Within Ziman's formula (on r2SCAN's electron-phonon coupling, with PBEsol's spin-orbit correction), AlIrSc2 (Fm-3m) (spin-orbit: if heavy) is found to have a d ln ρe-ph/dT at room temperature (r2SCAN, SOC-corrected where applicable) of 0.362 % per K. Within Ziman's formula (on r2SCAN's electron-phonon coupling, with PBEsol's spin-orbit correction), Ta2CSe2 (P-3m1) (spin-orbit: if heavy) is found to have a d ln ρe-ph/dT at room temperature (r2SCAN, SOC-corrected where applicable) of 0.374 % per K. Within Ziman's formula (on r2SCAN's electron-phonon coupling, with PBEsol's spin-orbit correction), Th2LaH6 (I4/mmm) (spin-orbit: if heavy) is found to have a d ln ρe-ph/dT at room temperature (r2SCAN, SOC-corrected where applicable) of 0.411 % per K. Within Ziman's formula (on r2SCAN's electron-phonon coupling, with PBEsol's spin-orbit correction), Sc4Te4Se (C2/m) is found to have a d ln ρe-ph/dT at room temperature (r2SCAN, SOC-corrected where applicable) of 0.356 % per K.